Simulation summary

| Crystal | Space group | System | Functional | Remark | Result |
|---|---|---|---|---|---|
| Zr3Se2 | No. 139 | - | r2SCAN+rVV10 | - | average DOS within approximately ±0.4 eV of the Fermi level 0.455 states/eV per atom |
| Pb2Fe | No. 69 | - | GGA-PBEsol | - | average volume per atom 21.1 Å³/atom |
| MgRbH2F | No. 123 | uniaxially strained by +1.5% along [110] | PBEsol+D4 | - | calculated Eg^dir 3.620 eV |
| CsKSb2O4 | C2 | - | r²SCAN | - | average volume per atom 22.7 Å³/atom |
| Li2Rb2SSe | No. 99 | at the lattice parameters of K2Li2SSe | GGA-PBEsol | - | average nearest-neighbor distance 2.757 Å; average distance from the Rb site to its first coordination shell 3.389 Å |
| SiBr4 (silicon tetrabromide) | No. 121 | - | PET-OMAD-S+D3(BJ) (machine-learned potential) | without LO-TO splitting | highest optical phonon frequency at Γ 468 cm⁻¹ |
| TaNa3SSe3 | No. 160 | - | SG4 | doubtful | direction-averaged hole mass mh (harmonic mean) 4.214 m0 |
| GaIn3Se2S2 | No. 160 | at 4.5 GPa | HSE06+D3(BJ) | without LO-TO splitting | highest optical phonon frequency at Γ 324 cm⁻¹ |
| Al2CuRu | No. 160 | - | GGA-PBEsol | - | average volume per atom 13.7 Å³/atom |
| ZrVC | P21/m | - | HSE | - | minimum optical phonon frequency ω_min at the Γ point (imaginary modes negative) 161.7 cm⁻¹ |
| Ti2GeSi | Pmma | - | r²SCAN | - | E_form -0.45 eV/atom |
| ordered Y2Se2.5S0.5 | No. 2 | - | PET-MAD-S 1.6 (machine-learned potential) | - | E_form -2.21 eV/atom |